Calculated properties

We ran DFT (PBEsol) on As2 Au2 Ca1 Sr1 [Imm2] and found that its ΔEf is -0.90 eV/atom.
When HfZn3 [Pm-3m] is calculated with hybrid DFT (HSE06), the ΔEf is -0.18 eV/atom.
We ran PET-OMat-S (machine-learned potential) on C3 Mo1 Nb2 Ta3 [P3m1] and found that its ΔEf is -0.52 eV/atom.
We ran MS-PBEl on Li2MgZnAs2 [P-4m2] (1 + 1 superlattice) and found that its ΔEf is -0.63 eV/atom.